Formula; Space group; System; Functional; Hole effective mass (harmonic mean over directions) [m_e]; Strain energy per atom [meV per atom]; avg. in-plane stress (+ = tension) [GPa]
Na2PtO3 (sodium platinum oxide); Fddd; ε_biax = -3% in the (001) plane, all other strains zero; DFT-PBE; 1.961; 17.13; -8.062